DFT results

Within PBEsol, GeO₇Sc₂Si (space group No. 8) (remark: doubtful) is found to have a hole mass (harmonic mean over directions) of 2.898 m_e. Within PBEsol, Al₂As₆Ga₃Sc (space group No. 157) is found to have a hole mass (harmonic mean over directions) of 0.274 m_e, a shear modulus (Hill average) of 26.14 GPa, a Young's modulus (Hill average) of 69.40 GPa, a highest zone-centre vibration of the computed cell of 349.8 cm⁻¹ and an energy of mixing from AlGaAs2 and ScGaAs2 in the P3m1 structure of 8.768 meV/atom. ordered Cd₀.₇₅Zn₀.₂₅Se (space group No. 25) was studied in PBE, where its hole mass (harmonic mean over directions) equals 0.158 m_e, its shear modulus (Hill average) equals 17.29 GPa and its Young's modulus (Hill average) equals 46.21 GPa. Cd₁₂SSe₉Te₂ (space group No. 8) was studied in PBE, where its hole mass (harmonic mean over directions) equals 0.188 m_e and its energy of mixing from Cd4Se3Te and Cd4Se3S in the Cm structure equals -2.035 meV/atom. Within PBE+D3(BJ), tetragonal CuI is found to have a hole mass (harmonic mean over directions) of 0.486 m_e. Experiment gives CuI (γ, F-43m) a hole mass of 1.4 m_e. ordered Hf₀.₅Ti₀.₅AsBr (space group No. 6) was studied in rVV10, where its hole mass (harmonic mean over directions) equals 1.413 m_e. ordered Al₀.₄In₀.₂Ga₀.₄P (space group No. 44) was studied in PBE, where its hole mass (harmonic mean over directions) equals 0.255 m_e, its shear modulus (Hill average) equals 44.26 GPa, its Young's modulus (Hill average) equals 111.0 GPa, its highest zone-centre vibration of the computed cell equals 446.0 cm⁻¹ and its energy of mixing from In3Ga2P5 and Al3Ga2P5 in the I-4m2 structure equals 5.703 meV/atom. ordered Mg₀.₅Cd₀.₅Co₂O₄ (space group No. 216) was studied in PBE (remark: doubtful), where its hole mass (harmonic mean over directions) equals 3.488 m_e.